Simulation summary

monoclinic C1 Ge3 Hf1 Si2 Ta1 (No. 8) by r2SCAN+SOC -> electronic DOS in a window of about ±0.2 eV centered on the Fermi energy 0.352 states/eV per atom
tetragonal Ir5 P1 Zr1 (No. 123) by HSE (remark: without LO-TO splitting) -> top zone-centre optical mode 358 cm⁻¹
orthorhombic La1 Mo1 N3 (No. 26) by r2SCAN+SOC -> formation energy -1.09 eV/atom
tetragonal Cu1 In1 Ni2 (No. 123) by BLYP -> formation energy 0.05 eV/atom
tetragonal Ca1 Pt2 Sn1 Ti1 (No. 119) by PET-MAD-S 1.6 (machine-learned potential) -> lowest Γ-point phonon frequency excluding acoustic modes (imaginary reported as negative) 80.88 cm⁻¹
orthorhombic Ga2 S1 Te2 (No. 44), pressurized to 2 GPa by GGA-PBEsol (remark: doubtful) -> static ε_r 13.9
Ti3Co2Ir3 (P-62m), -3.6% uniaxial strain along [0001] by HSE -> calculated bandgap 0.00 eV
rhombohedral Br6 In2 La1 Na1 (No. 146) by HSE -> calculated smallest direct gap 4.303 eV
tetragonal Cu1 O1 Sc2 Zr1 (No. 123) by GGA-PBEsol -> compression modulus 128 GPa
SrInGeH (P3m1) by RPA@r2SCAN -> formation energy -0.43 eV/atom
orthorhombic P5 Ta3 (No. 63), (010)-plane biaxial strain: -1.5% by HSE -> electronic DOS in a window of about ±0.4 eV centered on the Fermi energy 0.443 states/eV per atom, strain energy E_s 4.777 meV per atom, mean biaxial stress (tension positive) -2.610 GPa
trigonal Al2 As3 Ga1 (No. 157) by GFN1-xTB (tight binding) -> elastic constant C44 23.40 GPa, polycrystalline Poisson's ratio ν (Hill average) 0.301, Vickers hardness H_V from an empirical formula 4.399 GPa, aggregate compressional wave velocity V_P 4.878 km s⁻¹, polycrystalline shear wave velocity 2.602 km s⁻¹, Debye temperature derived from elastic moduli 306.9 K
rhombohedral Mg1 Se3 Sn1 (No. 148) by MS-PBEl -> directional harmonic mean hole mass ⟨1/m_h*⟩⁻¹ 0.649 mₑ
tetragonal Fe6 Ge1 Sn1 (No. 123) by PET-OMat-S (machine-learned potential) -> formation energy 0.00 eV/atom
tetragonal Fe1 Ga1 Mn2 (No. 123) by BEEF-vdW (remark: doubtful; without LO-TO splitting) -> top zone-centre optical mode 301 cm⁻¹
Cu3As (Pm-3m) by GGA-PBEsol (remark: without LO-TO splitting) -> top zone-centre optical mode 344 cm⁻¹